Computed values

* Fe3Co3Cu4 (P3m1): MACE-MPA-0 (machine-learned potential) (remark: without LO-TO splitting) highest Γ-point phonon frequency 235 cm^-1
* cubic CCo₃Ga (Pm-3m, cubic): DFT (PBEsol) (remark: without LO-TO splitting) highest Γ-point phonon frequency 654 cm^-1
* monoclinic InMnY (C2/m, monoclinic): PET-OMat-S (machine-learned potential) (remark: without LO-TO splitting) highest Γ-point phonon frequency 318 cm^-1
* tetragonal As₄CdCuGe₂ (I-4, tetragonal): MACE-MPA-0 (machine-learned potential) (remark: without LO-TO splitting) highest Γ-point phonon frequency 236 cm^-1
* CoNiAl6 (R3m): SevenNet-0 (machine-learned potential) (remark: without LO-TO splitting) highest Γ-point phonon frequency 353 cm^-1
* tetragonal Al₄AuGa₂La (P4/mmm, tetragonal): DFT (PBEsol) (remark: without LO-TO splitting) highest Γ-point phonon frequency 342 cm^-1
* orthorhombic PtRu₇ (Fmm2, orthorhombic): PET-MAD-S 1.6 (machine-learned potential) (remark: without LO-TO splitting) highest Γ-point phonon frequency 242 cm^-1
* cubic FeInRhZr (F-43m, cubic): DFT (PBEsol) (remark: without LO-TO splitting) highest Γ-point phonon frequency 210 cm^-1
* tetragonal HgSe₃Sn₂ (I4/mmm, tetragonal): PET-OMat-S (machine-learned potential) (remark: without LO-TO splitting) highest Γ-point phonon frequency 109 cm^-1
* rhombohedral Cd₄SSe₂Te (R3m, rhombohedral): PET-MAD-S 1.6 (machine-learned potential) (remark: without LO-TO splitting) highest Γ-point phonon frequency 266 cm^-1
* orthorhombic Co₃Fe₃Pd₂ (Fmmm, orthorhombic): EAM (force field) (remark: without LO-TO splitting) highest Γ-point phonon frequency 270 cm^-1
* Sc2Hf3N4 (P-3m1): PET-OMat-S (machine-learned potential) (remark: without LO-TO splitting) highest Γ-point phonon frequency 548 cm^-1
* cubic BaFeO₆ScSr (F-43m, cubic): DFT (PBEsol) (remark: not the ground state; without LO-TO splitting) highest Γ-point phonon frequency 747 cm^-1
* SnSi7 (I-42m): CHGNet 0.3.0 (machine-learned potential) (remark: without LO-TO splitting) highest Γ-point phonon frequency 383 cm^-1
* cubic MnRu (Pm-3m, cubic): PET-OMat-S (machine-learned potential) (remark: without LO-TO splitting) highest Γ-point phonon frequency 221 cm^-1
* monoclinic Br₆NbTl₂ (C2/m, monoclinic): MACE-MPA-0 (machine-learned potential) (remark: without LO-TO splitting) highest Γ-point phonon frequency 197 cm^-1
* C8O4Te2 (Pnnm): HSE06+D3 (remark: without LO-TO splitting) highest Γ-point phonon frequency 1903 cm^-1
* rhombohedral Bi₂O₆ScTi (R3, rhombohedral): r2SCAN meta-GGA (remark: without LO-TO splitting) highest Γ-point phonon frequency 672 cm^-1
* C3NH5I, sheet, on the lattice of C3NH5Br: HSEsol (remark: without LO-TO splitting) highest Γ-point phonon frequency 3205 cm^-1
* Au7Cu (I4/mmm): r2SCAN meta-GGA (remark: without LO-TO splitting) highest Γ-point phonon frequency 152 cm^-1
* orthorhombic C₆H₁₀N₂O₄ (Ibam, orthorhombic), at p = 3 GPa: r2SCAN+D3(BJ) (remark: without LO-TO splitting) highest Γ-point phonon frequency 3251 cm^-1
* Ti3Ru4Pt2Al3 (P-3m1): MACE-MPA-0 (machine-learned potential) (remark: without LO-TO splitting) highest Γ-point phonon frequency 318 cm^-1
* SrRu2Se6 (P-31m): MACE-MPA-0 (machine-learned potential) (remark: without LO-TO splitting) highest Γ-point phonon frequency 187 cm^-1
* CaFeSn (P4/nmm): DFT (PBEsol) (remark: without LO-TO splitting) highest Γ-point phonon frequency 215 cm^-1